First-principles data

| Formula | System | Functional | Remark | Activation barrier (from the adsorbed state) [eV] | Transition-state energy (relative to the separated reactants) [eV] | Reverse barrier (from the adsorbed products) [eV] | Overall barrier (largest rise from any state to a later one, desorption included) [eV] |
|---|---|---|---|---|---|---|---|
| low-cristobalite SiO₂(101) carrying 4.9 single (Q³) SiOH groups per 100 Å² | reaction O-Si(OEt)3* + H2 → O-SiH(OEt)2* + EtOH (co-reactant's ligand exchange; following O-H* + Si(OEt)4 → O-Si(OEt)3* + EtOH; the grafted Si is bonded to one O of the surface), simulation box cross-sectional area: 1.63 nm2 | r2SCAN+rVV10 | this method missed its lab check on barriers | 2.05 | 1.99 | 1.19 | 2.05 |